When monoclinic Li₄PtRhO₆ (lithium platinum rhodium oxide) [C2, no. 5] is calculated with DFT-r2SCAN, the separation of the two highest valence bands in the VBM spin channel is 0.10 eV.

When cubic Cs₂RbPuF₆ (cesium rubidium plutonium fluoride) [Fm3̄m, no. 225] is calculated with DFT-r2SCAN, the separation of the two highest valence bands in the VBM spin channel is 0.20 eV.

We ran r2SCAN+U on monoclinic Na₂CeVF₈ (sodium cerium vanadium fluoride) [P2/m, no. 10] and found that its separation of the two highest valence bands in the VBM spin channel is 1.01 eV.

When tetragonal Br₁₀ORe₂Tl₃ [I4/mmm, no. 139] is calculated with r2SCAN+rVV10, the separation of the two highest valence bands in the VBM spin channel is 0.14 eV.

We ran DFT-r2SCAN on tetragonal Cs₂PuO₄ (cesium plutonium oxide) [I4/mmm, no. 139] and found that its separation of the two highest valence bands in the VBM spin channel is 0.74 eV.

When Ca2FeNbO6 [P21/c] is calculated with r2SCAN+U, the separation of the two highest valence bands in the VBM spin channel is 0.00 eV.

We ran DFT-r2SCAN on monoclinic LiBaGdS₃ (lithium barium gadolinium sulfide) [C2/m, no. 12] and found that its separation of the two highest valence bands in the VBM spin channel is 0.07 eV.

When monoclinic CdGe₂NiO₆ [C2/c, no. 15] is calculated with r2SCAN+U, the separation of the two highest valence bands in the VBM spin channel is 0.00 eV.